DFT results

crystal; space group; case; method; remark; result
Na₂SbAsSe₄; C2, no. 5; -; r2SCAN; -; r2SCAN electronic dielectric constant 9.24
Mg₃GeSe₄; Cmmm, no. 65; bands: hse06, direction: fastest, kelvin: 300, field: 100, length: 50; ensemble Monte Carlo (on r²SCAN's valleys corrected by HSE06); with imaginary phonons left out, with couplings borrowed from higher states; "electron vd,max 1.21 10⁷ cm/s; electric field to reach 90% of the maximum electron drift velocity 88 kV/cm; electron drift velocity at 100 kV/cm 1.17 10⁷ cm/s; ensemble-averaged electron energy at a field strength of 100 kV/cm 0.225 eV; mean electron velocity over the first 50 nm of travel (E = 100 kV/cm) 1.17 10⁷ cm/s; μe along the field (Monte Carlo) 160 cm²/(V s)"
PdO₂ (palladium(IV) oxide); Fd3̄m, no. 227; -; HSE06; -; "calculated smallest valence-to-conduction band separation at the same k-point 3.20 eV; calculated electronic band gap Eg with SOC included 3.20 eV"
AlMo₃O₈; P1̄, no. 2; (001) slab; r2SCAN; -; workfunction 3.87 eV
HgMoTe₂; P6̄m2, no. 187; -; HSE06; -; calculated smallest valence-to-conduction band separation at the same k-point 1.52 eV
NaYTiNbO6; P21; -; r²SCAN+rVV10; -; incompressibility 177 GPa
FePd (iron palladium); P4/nmm, no. 129; -; r2SCAN; -; atomic volume 13.7 A^3/atom
Rh₆Sn₅Bi; P6̄, no. 174; -; r2SCAN; -; resistivity ρ at 300 K 11.8 μΩ cm
CuMg2InTe4; I-42m; -; DD-r²SCANH with spin-orbit coupling; -; Eg^dir − Eg (DD-r2SCANH) 0.00 eV
α-pentatantalum trisilicide; I4/mcm, no. 140; wavelength: 633, thickness: 10; r2SCAN; -; "b* color value (+ yellow, − blue) 5; chroma C* 5; solar absorptance αs (flat surface) 43 %; daylight transmittance at a film thickness of 10 nm 24 %; width of the hyperbolic energy window 0.00 eV; polarised reflectance contrast ΔR at 633 nm 0 points"
Ag₄Ni₃O₈; C2/m, no. 12; -; r²SCAN+U; -; atomic volume 11.6 A^3/atom
TmS₂ (thulium disulfide); P4/nmm, no. 129; (001) slab; r²SCAN+rVV10; -; workfunction 5.53 eV